Simulation summary

Crystal, Case, Method, Remark, "d_min(Ru–Si), adsorbate Ru to surface Si [Å]", Shortest bond between an Ru atom of the adsorbate and an Ru atom of the surface [Å], "d_min(F–Ru), adsorbate F to surface Ru [Å]", "d_min(F–Si), adsorbate F to surface Si [Å]", Length of the longest Ru-F bond within the adsorbed species [Å]
RuF5 adsorbed on Ru/Si-terminated CsCl-type RuSi(110) precovered with 7.2 CH3 per nm², 0.97 nm² cell, rev-vdW-DF2, "the surface itself rearranges; the layer rearranges into a higher form than its reference, and a lower one may exist", 2.51, 2.83, 2.14, 1.77, 2.03